compound & symmetry & case & functional & remark & result \\
\hline
Si-terminated C49-TiSi2(021) (unit cell with a < c < b) with an adsorbed layer of OH & - & 1.36 nm² of surface per periodic cell & RPBE//rev-vdW-DF2 & not checked against measurements; the surface itself rearranges & average formation energy per adsorbed species at 9.6 per square nanometre, relative to H2O and H2 in the gas phase -0.70 eV; average formation energy per adsorbed species at 11.1 per square nanometre, relative to H2O and H2 in the gas phase -0.70 eV; average formation energy per adsorbed species at 17.7 per square nanometre, relative to H2O and H2 in the gas phase -0.58 eV \\
gas-phase dissociative electron attachment e⁻ + AlMe(O2CH) → Al(O2CH)⁻ (rearranged) + CH3 & - & - & r2SCAN-D4//ωB97X-D3(BJ) & not checked against measurements & 0 K thermochemical threshold energy 1.72 eV \\
quartz (silicon dioxide) & P3221, #154 & point defect Zn_i, at the chemical-potential limit giving the lowest formation energy, Δμ(Zn) = 0 eV (elemental reference) & r2SCAN with HSE06 band edges & a lower state may be missing; not checked against measurements & charge-state +1 formation energy (EF at the VB maximum) -0.63 eV; charge-state 0 formation energy (EF at the VB maximum) 4.07 eV; charge-state -1 formation energy (EF at the VB maximum) 11.28 eV; charge-state -2 formation energy (EF at the VB maximum) 18.01 eV \\
AlCl2(NSi2H6)⁺(g) → AlCl(NSi2H6)⁺(g, rearranged) + Cl(g) & - & - & ωB97M-V//ωB97X-D3(BJ) & not checked against measurements & dissociation energy at 0 K 2.40 eV \\
pair of neutral Rb and W atoms in vacuum & - & vs. Ecm, classical scattering on the repulsive part of V(r), lowest state found & scalar-relativistic PBE0 & not checked against measurements & momentum transfer cross-section σmt at a collision energy of 100 eV 5.11 Å²; momentum transfer cross-section σmt at a collision energy of 300 eV 3.25 Å²; momentum transfer cross-section σmt at a collision energy of 1000 eV 1.83 Å²; momentum transfer cross-section σmt at a collision energy of 3000 eV 1.01 Å² \\
In2O3 in the amorphous state & - & O atom (bonded to 4 In; 3.78 Å from the defect) at interstitial H (charge +1; as a hydroxyl; nearest metals In at 2.6 Å, In at 2.6 Å, In at 2.6 Å, In at 3.1 Å and In at 3.5 Å) & r2SCAN & not checked against measurements; a learned potential made the glass; without the cell's charged background, about 0.2 eV higher per unit of positive charge; with the core hole its sign may differ & initial-state ΔBE(O 1s) vs. the O mean in the defect-free film 0.60 eV; initial-state chemical shift of the O 1s XPS binding energy from the same atom's defect-free value 0.09 eV \\
the reaction HCOOH* → COOH* + H* on Ru(0001) precovered with 1.3 PhEt per nm² & - & 1.59 nm² cell, PhEt: ethylbenzene & RPBE//rev-vdW-DF2 & not checked against measurements & reaction energy for separately adsorbed reactants and products -0.80 eV \\
additional magnesium atom in the amorphous AlN matrix & - & electron chemical potential at midgap & r2SCAN+rVV10 on r2SCAN geometries & not checked against measurements; a learned potential made the glass & thermodynamically stable charge state 2 e \\
bare RuAl(110) & - & surface Ru atom (bonded to 6 Al and 4 Ru, and to Sn of the adsorbate; level with the adsorbate-free surface's top heavy atom) beside reacted Sn(NMe2)4 (split into C6H18N3Sn (on Al and Ru) and C2H6N (on Al and Ru)), coverage 1.00 per nm² & PBEsol ΔSCF on r2SCAN+rVV10 geometries & its lab check passed, but had no case like this; other products may be lower & binding energy offset of the ruthenium 3d5/2 photoemission peak from the substrate's own peak 0.11 eV \\
Ca- and Nb-codoped o-ZrO2 (Pca2₁), Ca at 3.12% and Nb at 6.25% of the cation sublattice & - & zero stress, single Zr29Nb2CaO64 SQS, single domain, axis 1 ∥ long axis, axis 3 ∥ P (fluorite reference) & PBEsol & not checked against measurements & C44 79 GPa; C55 82 GPa; C66 117 GPa \\
zinc-blende InP & F-43m & Sc on In's site, neutral, 1e20 defects/cm³ & PBEsol (partly with r2SCAN force constants) + T-matrix and Boltzmann transport & the same calculation in r2SCAN missed its lab check & phonon thermal conductivity at 200 K 29.9 W/(m K); phonon thermal conductivity at 400 K 17.0 W/(m K); phonon thermal conductivity at 600 K 11.7 W/(m K) \\
amorphous mixed oxide of indium, gallium and zinc in the atomic proportions 2:1:1 & - & Ga atom (bonded to 4 O; 2.52 Å from the defect) at an O vacancy holding one H (charge +1; as H on metal; the missing O was bonded to 2 Ga and 1 Zn; nearest metals Ga at 1.8 Å, Zn at 1.9 Å, Ga at 2.6 Å, Ga at 2.7 Å and Ga at 3.7 Å) & LAK on r2SCAN geometries & such values missed their lab check; a learned potential made the glass & C_Q(⁷¹Ga) 33.6 MHz \\